Simulation summary

| formula | space group | case | functional | result |
|---|---|---|---|---|
| HfTiWGe₆ | #3 | neutral Ti-on-W antisite, 36-atom cell, chemical potentials of the pure elements | DFT (r2SCAN) | formation enthalpy -1.6 eV |
| TiAl₃ | #139 | - | HISS | near-Fermi-level density of states (DOS, window half-width ≈ 0.4 eV) 0.269 states/eV per atom |
| Zr₂Si | #140 | - | MS-PBEl | near-Fermi-level density of states (DOS, window half-width ≈ 0.4 eV) 0.570 states/eV per atom |
| Mg₃Sc₃Rh₂ | #189 | neutral Sc vacancy, supercell of 24 atoms | DFT (r2SCAN) | mean outward relaxation of the nearest neighbours around the defect -0.029 Å; largest displacement of a host atom 0.245 Å |
| (101̄0)-oriented Mg₃RhCu₂ surface | #164 | 15.2 Å thick layer | DFT (PBEsol) | vacuum work function 3.8 eV |
| CmAs | #225 | - | DFT (r2SCAN) | total magnetic moment per atom 3.5 μB per atom |
| Ti2Ag3 | P4/nmm | - | DFT (PBEsol) | near-Fermi-level density of states (DOS, window half-width ≈ 0.2 eV) 0.516 states/eV per atom; spin polarisation of the electronic states near the Fermi level 4.91 %; largest single-site spin moment (m_max) 0.419 μ_B |
| CV₂ | #164 | - | DFT (r2SCAN) | near-Fermi-level density of states (DOS, window half-width ≈ 0.4 eV) 0.516 states/eV per atom |
| Ga₂Ti₂O₇ | #14 | Al dopant on a Ga site, 1 out of 8 | hybrid DFT (HSE06) | unit cell dimension a 5.205 Å; b 9.862 Å; length of lattice vector c 5.487 Å; doped-site bond distance d_avg, averaged over the 5 nearest neighbours 1.868 Å; volume change per atom -0.675 % |
| CeAgCd₂ | #225 | - | r2SCAN+SOC | theoretical VBM–CBM gap 0.0 eV |
| Sn5GeN8 | R-3m | - | DFT (r2SCAN) | crystal density 7.275 g/cc; mean nearest-neighbor separation 2.082 Å; unit cell dimension a 6.320 Å; length of lattice vector c 15.40 Å; mean Ge–neighbor distance (4 nearest neighbors) 2.071 Å; mean Sn–neighbor distance (4 nearest neighbors) 2.134 Å |
| (001)-oriented Fe surface | #225 | 6.8 Å thick layer | DFT-LDA | near-Fermi-level density of states (DOS, window half-width ≈ 0.2 eV) 1.080 states/eV per atom; spin polarisation of the electronic states near the Fermi level -7.52 % |
| ordered GeS₀.₅Te₀.₅ | #11 | - | TASK | theoretical lowest direct band-gap energy E_dir 1.192 eV |
| In₃GaAl₂P₆ | #6 | neutral Ga-on-In antisite (site 2 of 3), 24-atom cell, chemical potentials of the pure elements | PET-OMAD-S (machine-learned potential) | formation enthalpy -0.4 eV |
| In₃Ga₃STe₅ | #8 | nanosheet, 1L | PET-OMat-S+D3(BJ) (machine-learned potential) | ΔHf -0.3 eV per atom |
| ordered In₀.₅Ga₀.₅S | #140 | neutral S interstitial, 32-atom cell, chemical potentials of the pure elements | DFT (PBEsol) | formation enthalpy 1.7 eV |
| NaGaGeO₄ | #82 | neutral interstitial F, 35-atom cell, chemical potentials of the pure elements | r2SCAN+D3(BJ) | formation enthalpy -0.3 eV |
| Ba2ZrTiO6 | Fm-3m | In substituting for Ti, 1 in 4 | DFT (r2SCAN) | unit cell dimension a 8.261 Å; doped-site bond distance d_avg, averaged over the 6 nearest neighbours 2.117 Å; volume change per atom 2.604 % |
| (001)-oriented BaAsF surface | #63 | 4.3 Å thick layer | hybrid DFT (HSE06) | theoretical VBM–CBM gap 0.0 eV |
| Sc₂Ga₃AlN₆ | #12 | P dopant on a N site (next to 2 Al, 1 Ga and 3 Sc), 1 out of 18 | hybrid DFT (HSE06) | theoretical widest gap in the density of states around EF 2.493 eV; theoretical energy gap between occupied and unoccupied states 2.493 eV |
| RuCo2Ni | P3m1 | neutral Ru-on-Co antisite (next to 9 Co and 3 Ru), 36-atom cell | r2SCAN+rVV10 | near-Fermi-level density of states (DOS, window half-width ≈ 0.4 eV) 1.032 states/eV per atom; spin polarisation of the electronic states near the Fermi level -28.43 %; net spin magnetization integrated over the cell 37.25 μ_B; largest single-site spin moment (m_max) 1.994 μ_B |
| Mg₂Cd₂SeTe₃ | #6 | - | vdW-DF3-opt2 | ΔHf -0.7 eV per atom |
| (112̄0)-oriented FrKCl₂ surface | #166 | 4.7 Å thick layer | DFT (PBEsol) | electron affinity χ 1.4 eV |
| (001)-oriented CdZnGe₂O₆ surface | #15 | 5.3 Å thick layer | BEEF-vdW | electron affinity χ 6.2 eV |